DFT results

Ni2Cu3Al3 in P-62m, (10-10) surface, 16.8 Å film / HSEsol (remark: doubtful: it includes the strain energy of another functional's geometry) / specific surface energy: 2.21 J/m^2
tetragonal PbTiO3 in P4mm, P substituting for Pb, 1 in 8 / DFT (r2SCAN) / net spin magnetisation per cell: 1 μB / maximum spin magnetic moment on a single atom: 0.147 μB
Pd3Pt12V in P4/mmm, no. 123, point defect Fe(Pt) (site 2 of 5), dopant: Fe, 8.33% / DFT-PBEsol / a-axis length: 3.879 Å / c: 15.51 Å / avg. dopant–NN distance (12 neighbors): 2.710 Å / relative change in volume per atom: -1.054 %
InTeZr in P4/nmm, no. 129, point defect Se(Te), 1 of 8 replaced / SCAN+rVV10 / DOS within ~0.4 eV of E_F: 0.519 states/eV per atom
IrSeSn (110) surface in P2_1/c, no. 14, t_film = 8.6 Å / N12-SX / calculated bandgap energy: 0.00 eV
InGa2P3 in C2/m, (100) surface, 17.9 Å film / r2SCAN+D3(BJ) / calculated E_g^dir: 0.940 eV
CaAu7 in Fm-3m / optB88-vdW / DOS within ~0.4 eV of E_F: 0.330 states/eV per atom
BNaS2 in R-3c, no. 167, point defect O(S) (2-fold site), 1 of 24 replaced / DFT-PBEsol / substitutional energy: -3.04 eV